Simulation summary

DD-PBE0 on HSE06 geometries predicts that a defect pair of scandium substituting for zirconium and fluorine substituting for oxygen in monoclinic zirconia (P21/c) (charge +1, spin 1/2, on the O site with 3 Zr at a mean 2.09 Å, about C1 symmetry, nucleus: Zr with 7 O at 2.04 to 2.26 Å, 2.26 Å from the atom with the most spin) has a quadrupole interaction constant eQV_zz/h for zirconium-91 of -36.1 MHz and a net spin within the atom's Voronoi cell of -0.013 electrons.
r2SCAN on HSE06 geometries predicts that N on O's site next to Ta on Hf's site in HfZrO4 (Pc) (polar orthorhombic phase, Hf and Zr in alternate (001) planes, charge -1, spin 1/2, on the O site with 2 Hf and 2 Zr at a mean 2.19 Å, about C1 symmetry, nucleus: Zr with 6 O at 2.07 to 2.28 Å and 1 N at 2.09 Å, 3.42 Å from the atom with the most spin) (remark: not checked against measurements) has a quadrupole interaction constant eQV_zz/h for zirconium-91 of 27.7 MHz.